Calculated properties

We ran DFT-LDA on the (001) surface of Sr2Pb (space group Pnma) (5.0 Å film) (remark: doubtful: it includes the strain energy of another functional's geometry) and found that its surface energy per unit area is 0.65 J/m².
We ran PET-OMat-S+D3(BJ) (machine-learned potential) on an As2BGa(11-20) slab (space group P3m1, trigonal) (14.6-Å-thick slab) and found that its surface energy per unit area is 0.53 J/m².
When a MoV(110) slab (space group Fd-3m, cubic) (8.6-Å-thick slab) is calculated with GGA-PBEsol, the surface energy per unit area is 2.99 J/m².
We ran SG4 on the (100) surface of Au7CuAl2 (space group I4/mmm) (4.1 Å film) (remark: doubtful: it includes the strain energy of another functional's geometry) and found that its surface energy per unit area is 1.14 J/m².
We ran GGA-PBEsol on a Mg3Se2Te(010) slab (space group Cc, monoclinic) (19.4-Å-thick slab) and found that its surface energy per unit area is 0.42 J/m².
We ran HISS on a CoNi2Te2(110) slab (space group Ibam, orthorhombic) (10.3-Å-thick slab) (remark: doubtful: it includes the strain energy of another functional's geometry) and found that its surface energy per unit area is 0.95 J/m².
We ran r²SCAN on a Mo6Nb3W(010) slab (space group P2_1/m, monoclinic) (8.9-Å-thick slab) and found that its surface energy per unit area is 2.90 J/m².
When the (001) surface of Au2Cu (space group I4/mmm) (11.4 Å film) is calculated with r²SCAN, the surface energy per unit area is 0.83 J/m².